Al3Zr (I4/mmm), randomly placed Al vacancies, D023 structure, 2.9 per 100 lattice sites, or 4% of the Al sites
functional: DFT (PBEsol)
density of states at the Fermi level: 0.31 states/(eV atom)

α-cristobalite SiO2(101) with 4.9 single silanols per nm², C atom (in a molecule with no bond to the surface; bonded to 3 H and N; one of 4 alike) of intact adsorbed Hf(NEtMe)4, coverage 0.61 per nm²
functional: r²SCAN ΔSCF on r²SCAN+rVV10 geometries
remark: its lab check passed, but had no case like this; at best metastable, as a reacted form is lower
C 1s binding energy (referenced to the vacuum level of the adsorbate-free surface, calibrated to one measured line): 290.82 eV

the aqueous oxidation of the Si-H bond of Si(OH)3-H by peracetic acid, 3 further explicit waters, etchant at 1 mol/L, multistep oxidation
functional: ωB97M-V/C-PCM//B3LYP-D4
remark: this method missed its lab check; the change with temperature is unreliable; probably too high, as this functional overestimates saddles with a long O-O bond
lg(k/s⁻¹) per bond from Eyring theory at 80 °C and c(etchant) = 1 mol/L: -5.1

Al7InN8 (Cm), ruthenium atom occupying an indium lattice site (Ru_{In}), ordered structure, atoms exchanged with the bulk elements
functional: rev-vdW-DF2 with HSE06 band edges
remark: not checked against measurements
formation energy with the Fermi level at midgap: 2.36 eV
stable charge state q at midgap EF: 1 e

formation of the IrHF2⁺/H⁻ ion pair in electron collisions with free IrH2F2 molecules
functional: r²SCAN-D4//ωB97X-D3(BJ)
remark: not checked against measurements
reaction threshold energy from thermochemistry at 0 K: 12.07 eV

gaseous TiHF3, name: trifluorohydridotitanium
functional: ωB97M-V without VV10//ωB97X-D3(BJ)
dipole moment: 0.25 D

CCC(ads) on NbSi2(10-12) with Si termination
functional: RPBE//rev-vdW-DF2
remark: the same calculation in rev-vdW-DF2 missed its lab check; the surface itself rearranges
formation energy referenced to gas-phase CH4 and H2: 5.18 eV

W(110) (clean surface), reaction Mo(MeCp)(CO)2(NO) → Mo(MeCp)(CO)(NO)* + CO* (Mo(MeCp)(CO)2(NO) = dicarbonyl(methylcyclopentadienyl)(nitrosyl)molybdenum), slab cell with a surface area of 1.13 nm²
functional: RPBE//r²SCAN+rVV10
remark: not checked against measurements
reaction energy to the adsorbed products, relative to the separated reactants: -3.60 eV

Co native oxide surface model: wurtzite CoO(0001), 5.7 OH/nm², all bridging, tetrakis(dimethylamido)hafnium adsorbed on a full inhibitor layer of aniline (bound by aniline + OH* → C6H6N* + H2O; 3.6 per nm²), less one molecule per cell,, 1.40 nm² supercell, gas pressure 10 Pa
functional: transition-state theory on optB88-vdW//r²SCAN+rVV10
remark: not checked against measurements; this method nearly closes the oxide's gap; with estimated vibrations
log10 of the fractional coverage of physisorbed or chemisorbed intact molecules in equilibrium with the gas at 250 °C, not counting reactions: -4.2

the aqueous cleavage of the Si-O bond of Si(OH)3-OSi(OH)3 (a cluster model of SiO2) by F⁻, 4 further explicit waters, etchant at 1 mol/L, associative path
functional: ωB97M-V/C-PCM//B3LYP-D4
remark: this method missed its lab check
activation free energy at 25 °C (largest rise from the reactants or any earlier minimum): 54.5 kJ/mol
lg(k/s⁻¹) per bond from Eyring theory at 25 °C and c(etchant) = 1 mol/L: 3.2

V_O with added H near the a-Al2O3/a-InGaZn4O7 interface, a-Al2O3 side of interface 2, d = 0.4 Å
functional: r2SCAN meta-GGA
remark: one site in one model; a nearby site is lower; a lower state of another sort isn't counted; includes a wider rearrangement of the stack; an unsure charge correction; a lower structure may be missing; the passivant doesn't stay bonded at the defect; not checked against measurements
H binding energy with EF at the valence band edge of a-InGaZn4O7 (free-atom reference, positive = bound): 4.98 eV
energy required to remove the H atom to a free atom, with the Fermi level at midgap of amorphous InGaZn4O7: 4.32 eV
E_bind of H (isolated-atom reference, positive = stable against loss of the atom), EF at the amorphous InGaZn4O7 CBM: 3.66 eV

STHs (O-O peroxide defect, q = +2) in a-In-Zn-O (In/Zn = 1/3), at most a few Å from an O site at E_VBM, starting coordination 4 × Zn (r = 1.91, 1.93, 1.97, 2.18 Å)
functional: HSE06 hybrid DFT
remark: a learned potential made the glass; not checked against measurements, and a related check on crystals missed; a single hole may be bound too weakly; one site in one model
effective U of the defect: -0.78 eV

H-covered 4H-SiC(000-1) surface with steps one bilayer high, reaction SiH2Cl2(g) + H* → SiH2Cl* + HCl(g) (exchange with a surface group; the two bonds swap partners) at a surface Si atom at a step's edge, lateral cell area of 2.62 nm²
functional: transition-state theory on ωB97M-V//r²SCAN+rVV10 with a CCSD(T) cluster correction
remark: not checked against measurements; a higher saddle may lie on the way
lg(r/s⁻¹) per free surface site, gas → TS, 1 Torr, 1100 °C: -6.5
lg(r/s⁻¹) per free surface site, gas → TS, 1 Torr, 1350 °C: -5.0
lg(r/s⁻¹) per free surface site, gas → TS, 1 Torr, 1600 °C: -3.9
lg(k/s⁻¹), adsorbed state → TS, at 1100 °C: 2.2
lg(k/s⁻¹), adsorbed state → TS, at 1350 °C: 3.8

non-crystalline In–Ga–Zn oxide with [In]:[Ga]:[Zn] = 5:1:3, O atom (bonded to 3 In; 2.89 Å from the defect) at an O vacancy holding two H (charge +2; as one H on metal and a hydroxyl; the missing O was bonded to 3 In and 1 Zn; nearest metals In at 2.1 Å, In at 2.1 Å, In at 2.6 Å, Zn at 2.7 Å and In at 3.6 Å)
functional: r2SCAN meta-GGA
remark: not checked against measurements; a learned potential made the glass; includes a lasting rearrangement of the glass; without the cell's charged background, about 0.2 eV higher per unit of positive charge; with the core hole its sign may differ
initial-state O 1s binding energy relative to the average for oxygen in the defect-free film: -0.36 eV
initial-state chemical shift of the O 1s XPS binding energy from the same atom's defect-free value: 0.01 eV

H2* + I* → HI* + H* on the silicon-terminated (10-12) surface of TaSi2
functional: harmonic transition-state theory on r²SCAN+rVV10//rev-vdW-DF2
remark: the same calculation in rev-vdW-DF2 missed its lab check on barriers; the surface itself rearranges
log10 k_fwd (s⁻¹ per site, unit coverages) at 200 °C: -3.8
log10 k_fwd (s⁻¹ per site, unit coverages) at 300 °C: -1.4
log10 k_fwd (s⁻¹ per site, unit coverages) at 400 °C: 0.2

a-Si3N4 with an areal density of 4.3 per nm² for NH2 and 4.3 per nm² for NH, reaction RuO4 → RuO4* (in which the surface's Si-N bond parts) at a full inhibitor layer of pivalic acid (bound by tBuCOOH + NH2* → C5H9O2* + NH3; 3.4 per nm²), slab cell with a surface area of 1.16 nm²
functional: r²SCAN+rVV10
remark: not checked against measurements; a structure isn't fully relaxed; from a constrained structure, not a true saddle; its edge-sharing tetrahedra may be unusually reactive; its electronic state is in doubt; one patch of a glass that a learned potential made; other bonds change too; the slab has a lower form
energy barrier with respect to the adsorbed state: 3.85 eV

amorphous HfO2 with 6.7 OH per nm², reaction O-H* + SiPh(OMe)3 → O-SiPh(OMe)2* + MeOH (SiPh(OMe)3 = trimethoxy(phenyl)silane), 1.19 nm² cell
functional: optB88-vdW//r²SCAN+rVV10
remark: not checked against measurements; one patch of a glass that a learned potential made
reaction energy to the adsorbed products, relative to the separated reactants: -1.40 eV
overall reaction energy, separated reactants to separated products: -0.74 eV
energy required to desorb the gaseous product: 0.67 eV

tetragonal (P42/nmc) HfO2 co-doped with 6.25 at.% Si and 6.25 at.% Ce (cation basis), zero stress, one Hf28Si2Ce2O64 special quasirandom structure (SQS)
functional: r2SCAN meta-GGA
remark: not checked against measurements; the tetragonal cell is distorted, and is tetragonal only on average
min(apc, bpc, cpc): 5.060 angstrom
intermediate pseudo-cubic cell parameter: 5.070 angstrom
max(apc, bpc, cpc): 5.285 angstrom

gas-phase dissociation ZrMe⁻ → Zr + CH3⁻
functional: ωB97M-V//ωB97X-D3(BJ)
remark: not checked against measurements; an atom's spin-orbit lowering may be too small
reaction energy for dissociation at 0 K: 3.17 eV

CNH2* → CNH* + H* on the Si-terminated (10-11) surface of hexagonal MoSi2
functional: harmonic transition-state theory on RPBE//rev-vdW-DF2
remark: the barrier may be too low, as DFT didn't follow the whole path
log10 of the forward rate constant in s⁻¹ at 200 °C: 1.4
log10 of the forward rate constant in s⁻¹ at 300 °C: 3.3
log10 of the forward rate constant in s⁻¹ at 400 °C: 4.7
common logarithm of the rate constant of the back reaction in s⁻¹ per site, at 300 °C and unit coverages: 3.6

CH2CHC(ads) → CHCHC(ads) + H(ads) on the Mo(110) surface
functional: harmonic transition-state theory on optB88-vdW//rev-vdW-DF2
remark: the same calculation in rev-vdW-DF2 missed its lab check on barriers
log10 of the forward rate constant in s⁻¹ at 200 °C: 9.5
log10 of the forward rate constant in s⁻¹ at 300 °C: 10.2
log10 of the forward rate constant in s⁻¹ at 400 °C: 10.7
common logarithm of the rate constant of the back reaction in s⁻¹ per site, at 300 °C and unit coverages: 5.3

Si3H8 adsorbed on the (010) surface of NiSi with mixed Ni/Si termination (lattice parameters b < a < c)
functional: detailed balance with unit sticking on rev-vdW-DF2
remark: this method missed its lab check on binding energies; an adsorbate has partly split; some starts fell apart, so it may be short-lived
log10(k_des/s⁻¹) at 200 °C: 1.1
log10(k_des/s⁻¹) at 300 °C: 4.1
log10(k_des/s⁻¹) at 400 °C: 6.1

loss of one H atom from adsorbed 2,4-pentanedionate to give CH3C(O)CHC(CH2)O(a) and H(a) on Co(0001), acac: acetylacetonate
functional: RPBE//rev-vdW-DF2
remark: not checked against measurements
surface reaction energy ΔE, each adsorbate in its own cell: 0.15 eV

COOH* → CO* + OH* on Ni-terminated δ-Ni2Si(100) (lattice parameters b < a < c)
functional: rev-vdW-DF2
length of the breaking C-O bond in the transition state: 1.81 angstrom
imaginary frequency of the transition state (magnitude, rigid slab): 271 1/cm
net adsorbate charge at the transition state from Bader analysis: -0.52 e
ZPE difference between transition state and initial state: -0.09 eV